Simulation summary

r²SCAN+rVV10 gives orthorhombic Ba4As2O (space group Cmce) a minimum barium–oxygen bond distance d_min of 2.59 Å and a minimum barium–arsenic bond distance d_min of 3.26 Å.
r²SCAN+rVV10 predicts that tetragonal Cs2YbMgAs2 (space group P-4m2) has a minimum magnesium–arsenic bond distance d_min of 2.83 Å, a minimum ytterbium–arsenic bond distance d_min of 2.83 Å and a minimum cesium–arsenic bond distance d_min of 3.78 Å.